When the (110) surface of Fe4Rh5Zn in P4/mmm (8.4 Å film) is calculated with HISS, the computed band gap is 0.00 eV.

When antimony replacing platinum in 1T-PtSe₂ in No. 164 (1 out of 9) is calculated with PET-OMAD-S (machine-learned potential) (remark: doubtful: it includes the strain energy of another functional's geometry), the substitution energy is 0.77 eV.

When Sc₂In₂Ga₃N₇ in No. 8 is calculated with r²SCAN, the mean electron mass is 0.19 electron masses.

We ran HSE on LuSi₂NbO₈ in No. 82 and found that its computed widest gap near the Fermi level is 4.263 eV and its computed gap between filled and empty levels is 4.263 eV.

When Ba₃NbFe₂O₉ in No. 164 is calculated with PBEsol+DMFT, the largest lasting moment of a d shell in the paramagnet is 4.275 μB and the largest instantaneous moment of a d shell is 4.365 μB.

When Sb₆SeTe₈ in No. 12 is calculated with PBEsol+D3(BJ) (remark: doubtful: it includes the strain energy of another functional's geometry), the energy of formation is -0.11 eV per atom.

We ran PET-OMat-S (machine-learned potential) on niobium replacing vanadium in VWRh₆ in No. 187 (1 out of 6) and found that its substitution energy is -0.44 eV.

When TiTa₅Al₂C₄ in No. 164 is calculated with PET-MAD-S 1.6 (machine-learned potential), the shear modulus (Hill average) is 105.5 GPa, the Young's modulus (Hill average) is 256.6 GPa, the elastic constant C11 is 288.0 GPa, the elastic constant C12 is 89.16 GPa, the elastic constant C13 is 99.29 GPa and the elastic constant C33 is 211.8 GPa.

We ran r²SCAN on phosphorus replacing nitrogen (site 4 of 4) in ordered Ta₀.₈₇₅Nb₀.₁₂₅N in No. 5 (1 out of 24) and found that its lattice constant a is 6.514 Å, its lattice constant b is 5.120 Å, its lattice constant c is 10.61 Å, its mean distance from the doped site to its 6 nearest neighbours is 2.344 Å and its change in volume per atom is 2.014 %.

When RhPt₂Zn in No. 139 is calculated with PET-OMat-S (machine-learned potential), the bulk modulus is 200 GPa.

When a (110)-oriented ordered Ta₀.₃₇₅Nb₀.₆₂₅ surface in No. 123 (9.3 Å thick film) is calculated with r²SCAN+D3(BJ)-ATM (remark: doubtful: it includes the strain energy of another functional's geometry), the surface energy is 2.58 J/m².

When the (110) surface of CoPtCuAl5 in P4mm (10.0 Å film) is calculated with r²SCAN+rVV10, the work function is 4.76 eV.

We ran HSE on Ca₂Ti₂S₃O₃ in No. 42 and found that its computed band gap is 1.61 eV.

We ran DFT-LDA on Zr₂B in No. 160 (remark: doubtful: it includes the strain energy of another functional's geometry) and found that its energy of formation is -0.48 eV per atom.

We ran r²SCAN on gold replacing copper in CuTa₂O₆ in No. 44 (1 out of 4) (remark: doubtful) and found that its net spin moment of the cell is 2 μB.

We ran HSE on tungsten replacing germanium in orthorhombic GeS (1 out of 16) (remark: doubtful: the moment doesn't fit the electron count, so bands are partly filled on this k-mesh) and found that its computed widest gap near the Fermi level is 0.790 eV, its computed gap between filled and empty levels is 0.000 eV, its net spin moment of the cell is 2.5 μB and its largest spin moment on one atom is 2.024 μB. In experiments on undoped GeS (orthorhombic, Pnma), the band gap is 1.65 eV (direct).

We ran GGA-PBEsol on MgZnCd₂O₄ in No. 47 and found that its mean distance from Zn to its 6 nearest neighbours is 2.273 Å.

We ran GGA-PBEsol on a neutral ruthenium vacancy defect in Zr₂RuGa₈ in No. 123 (calculated in a cell of 44 atoms) and found that its density of states within about 0.4 eV of the Fermi level is 0.383 states/eV per atom.

When a (010)-oriented Ga₅AlN₃Sb₃ surface in No. 8 (16.7 Å thick film) is calculated with r²SCAN+D3(BJ)+SOC, the computed smallest direct gap is 1.181 eV.

When Fe4RhNi3 in Pmma is calculated with r²SCAN, the density of states within about 0.4 eV of the Fermi level is 0.758 states/eV per atom, the spin polarisation near the Fermi level is -55.84 % and the largest spin moment on one atom is 2.939 μB.

We ran MACE-MPA-0 (machine-learned potential) on Al₂Se₂Te in No. 71 and found that its bulk modulus is 44 GPa.

When the (010) surface of CoCu4Al5 in C2/m (8.0 Å film) is calculated with OFR2 (remark: doubtful), the density of states within about 0.2 eV of the Fermi level is 0.466 states/eV per atom.

When silver replacing aluminum (site 4 of 4) in kyanite (Al₂SiO₅) in No. 2 (1 out of 8) is calculated with r²SCAN, the substitution energy is 9.82 eV.

When a 2D sheet of AsS₂ in No. 5 (2L) is calculated with optB88-vdW, the computed smallest direct gap is 2.248 eV.

When a (010) thin film of MnFe₆Al₅ (slab thickness ca. 12 Å, Miller indices {110} in the underlying cubic lattice, Mg substitution at the outermost Al positions) is calculated with DFT-LDA, the work function is 3.31 eV.

We ran TM on a (100)-oriented CoZnSn surface in No. 40 (10.3 Å thick film) (remark: doubtful: it includes the strain energy of another functional's geometry) and found that its surface energy is 1.46 J/m².

We ran mBEEF on a neutral lithium interstitial in ordered Sn₀.₈Ge₀.₂Te in No. 12 (30-atom host supercell, chemical potentials taken from the elemental phases) (remark: doubtful: it includes the strain energy of another functional's geometry) and found that its defect formation energy is -0.48 eV.

When a (100)-oriented K₂CdCl₄ surface in No. 12 (22.9 Å thick film) is calculated with GGA-PBEsol, the surface energy is 0.20 J/m².

When Al substituting for Co (site 3 of 4) in Co4Ni3Cu3 in P3m1 (8.33% Al) is calculated with GGA-PBEsol, the density of states within about 0.4 eV of the Fermi level is 1.031 states/eV per atom, the spin polarisation near the Fermi level is -56.44 %, the net spin moment of the cell is 20.97 μB and the largest spin moment on one atom is 1.649 μB.

When ordered Cs₀.₈K₀.₂H in No. 166 is calculated with PET-OMat-S (machine-learned potential), the energy of formation is -0.18 eV per atom.

We ran r²SCAN on W5Ag in Cmmm and found that its computed band gap is 0.00 eV.

We ran GGA-PBEsol on Pt₂Ni₃Cu in No. 123 and found that its lattice constant a is 2.660 Å, its lattice constant c is 10.34 Å, its density is 14.30 g/cm³, its mean distance to the nearest neighbour is 2.527 Å and its mean distance from Ni to its 12 nearest neighbours is 2.588 Å.